Formula & Symmetry & Case & Theory & Remark & Conduction-band effective mass [m0] \\
\hline
Sr3Al3SiGeNbO14 & P3 & - & MS-B86bl & doubtful: the cell isn't fully relaxed & 2.29 \\
AgBGeO4 & I-4, No. 82 & - & OFR2 & - & 0.38 \\
ordered GeHf0.5Ti0.5O3 & R3m, No. 160 & - & HSE06 & doubtful & 1.46 \\
Mg3SeS2 & Pm, No. 6 & - & PBEsol & - & 0.23 \\
SnHg3Se4 & I-42m, No. 121 & - & HSE06 & - & 0.25 \\
Cs2TlH3F6 & C2/m, No. 12 & - & rev-vdW-DF2 & doubtful & 2.99 \\
ordered Hg0.5Zn0.5S & Pmn21, No. 31 & - & PBEsol & - & 0.07 \\
BaIn2O4 & Fd-3m & - & PBEsol & - & 0.30 \\
In2S2Se & R-3m, No. 166 & free-standing 2D crystal, 1 layer thick & HSE06+D3 & - & 0.24 \\
PbGeTeO6 & P312, No. 149 & - & N12 & - & 0.44 \\
CrAlSe3 & P21/m & - & LDA & - & 1.07 \\
Cs2AgBiI5Br & I4mm, No. 107 & - & PBEsol & - & 0.21 \\
Be3SeS2 & C2/m, No. 12 & - & SOGGA11 & doubtful & 0.48 \\
MgBrAt & C2/m & sheet, 2 layers & HSE06+D3 & - & 0.23 \\
ZrS2 & R-3m, No. 166 & free-standing 2D crystal, 4L & r2SCAN+D3(BJ) & - & 0.49 \\
KGaSe2 & C2/c, No. 15 & - & SCAN+rVV10 & - & 0.95 \\
CdI2-type SiS2 & P-3m1, No. 164 & free-standing 2D crystal, 1 layer thick & PBEsol & - & 0.26 \\
Rb2ZrCl4Br2 & I4/m & - & r²SCAN & doubtful & 2.10 \\
Li2AcBS4 & I-42m, No. 121 & - & MS0 & - & 0.45 \\
InGa3TeSe2S & Pm & - & r²SCAN & - & 0.19 \\
BaAg2F12 & P-4m2, No. 115 & - & vdW-DF-cx & - & 0.71 \\
RbLiMoO4 & P63, No. 173 & - & PBEsol & doubtful & 5.07 \\
ordered Ge0.375Sn0.375Si0.25 & Cm, No. 8 & - & r²SCAN & - & 0.12 \\
TeO3 & C2/m & sheet, 3 layers & N12-SX & - & 0.44 \\